Computed values

HCP Ti(0001)–FCC Ir(111) contact, bottom-to-top order, 13:16 surface-cell match, maximum strain 1.4%, 14° twist between close-packed rows of successive crystals by DFT (r2SCAN) (remark: an idealized interface) => interlayer spacing (between the lower Ti and the upper Ir) 2.18 Å, shortest Ti-Ir distance (between the lower Ti and the upper Ir) 2.39 Å
Si32P4O74 supercell representing PSG with Si/P = 8, reaction P-O + H2 → P-H + H-O of one molecule with one P-O bond, one reaction site chosen for a low transition state: 1.58 Å bond, attacked P 4-fold coordinated by O, leaving O linked to 1 P and 1 Si at 143° from the bond by PBE0-D3(BJ) on r2SCAN+rVV10 geometries (remark: the glass is a bond-switching model; the highest of 2 saddles; the H passes by way of another atom; a higher saddle may lie on the way) => theoretical gap of the cell at Γ (at the transition state) 6.10 eV